DFT results

elementary step cyclo[C(CHCH₂)CHCHCHCH]* + O* -> cyclo[C(CHCH)CHCHCHCH]* + OH* on the Rh(100) surface / optB88-vdW//rev-vdW-DF2 (remark: not checked against measurements) / surface reaction energy ΔE, each adsorbate in its own cell 0.03 eV
amorphous SiO2 with 4.1 OH per nm², reaction O-H* + O-PO(OMe)2* → (O)2PO(OMe)* + MeOH (later ligand exchange; following O-H* + PO(OMe)3 → O-PO(OMe)2* + MeOH; the grafted P is bonded to one O of the surface), 1.45 nm² cell / HSE06-D3(BJ)//r2SCAN+rVV10 (remark: not checked against measurements; one patch of a glass that a learned potential made) / E(separated products) − E(initial state) 0.83 eV / ΔE_rxn,sep at the best site found 0.70 eV / reaction energy to the bound products, pre-desorption 0.50 eV / gaseous product desorption energy 0.34 eV
surface reaction HCHO(ads) → CH₂(ads) + O(ads) on Cp-covered Mo(110) (2.3 Cp nm⁻²), A = 1.75 nm² / optB88-vdW//rev-vdW-DF2 (remark: not checked against measurements) / surface reaction energy ΔE, each adsorbate in its own cell -1.68 eV
H₂* → 2 H* on the (110) facet of NiAl, Al/Ni-terminated and precovered with 8.5 CH₃ per nm², A = 0.94 nm² / optB88-vdW//rev-vdW-DF2 (remark: not checked against measurements) / surface reaction energy ΔE, each adsorbate in its own cell -0.27 eV
reaction C2H2* → 2 CH* on Si-terminated ZrSi2(021) (axes c < a < b) / r2SCAN+rVV10//rev-vdW-DF2 (remark: not checked against measurements) / surface reaction energy ΔE, each adsorbate in its own cell -0.70 eV
Langmuir–Hinshelwood step Al(CH₃)(a) + H(a) → Al(a) + CH₄(a) on the Al-terminated (101̄1) face of Ni₂Al₃ / r2SCAN+rVV10//rev-vdW-DF2 (remark: this method puts whole depositions too far uphill) / surface reaction energy ΔE, each adsorbate in its own cell 0.35 eV
the reaction COOH* → CO* + OH* on Ir(100) / r2SCAN+rVV10//rev-vdW-DF2 (remark: not checked against measurements) / surface reaction energy ΔE, each adsorbate in its own cell -0.76 eV
the reaction HfNF2* → HfNF* + F* on Hf/N-terminated HfN(100) / rev-vdW-DF2 (remark: this method puts whole depositions too far uphill) / surface reaction energy ΔE, each adsorbate in its own cell 0.38 eV
Ge(100)-(2×1), with one H on each dimer atom, etch step (*Ge)GeCl3 → *GeCl + GeCl2(g) (GeCl2 leaving; once the site has reacted with 2 HCl), 1.28 nm² cell / HSE06-D3(BJ)//r2SCAN+rVV10 with a ωB97M-V cluster correction (remark: not checked against measurements; may include the relief of strain in an etched pit) / reaction energy with the products still on the surface, before desorption 0.50 eV
reaction SiCH3* → CH3* + Si* on Mo/Si-terminated tetragonal MoSi2(110) / r2SCAN+rVV10//rev-vdW-DF2 (remark: not checked against measurements) / surface reaction energy ΔE, each adsorbate in its own cell 0.52 eV
the reaction SiH3CH3* → CH3* + SiH3* on Si-terminated CoSi2(111) precovered with 0.7 iPr-dad per nm², 1.49 nm² cell, iPr-dad: 1,4-diisopropyl-1,4-diazabutadiene / optB88-vdW//rev-vdW-DF2 (remark: not checked against measurements) / surface reaction energy ΔE, each adsorbate in its own cell -0.62 eV
Ru(101̄0) whose terrace holds 1.1 F atoms per nm², etch step *RuO3 + *F → RuO3F(g) (the Ru is an adatom, and takes F from the terrace), cell area 0.92 nm² / r2SCAN+rVV10 (remark: not checked against measurements; its electronic state is in doubt; r2SCAN+rVV10's magnetism here may be an artefact; the initial surface has a lower form) / E_rxn to the adsorbed product state -0.09 eV
Si(100)-(2×1), with one F on each dimer atom, etch step (*Si)2(*SiF)SiF + Cl2(g) → (*Si)2SiClF + *SiClF (Cl2 breaking the Si-Si dimer bond), 1.18 nm² cell / rev-vdW-DF2//r2SCAN+rVV10 (remark: not checked against measurements; the molecule's second half may instead land elsewhere or escape) / relative energy of the product (separated reactants = 0) -3.41 eV
hydroxylated bixbyite In₂O₃(111) (3.4 bridging OH nm⁻²), reaction O-H* + SiH2(NEt2)2 → O-SiH2(NEt2)* + HNEt2 (first ligand exchange), surface supercell of 1.78 nm² / HSE06-D3(BJ)//r2SCAN+rVV10 (remark: not checked against measurements) / energy of the separated products relative to the separated reactants -1.26 eV / best-site reaction energy including product desorption, from separated reactants to separated products (best of the sites found) -1.49 eV / energy change from separated reactants to products still adsorbed on the surface -1.51 eV / product desorption energy 0.25 eV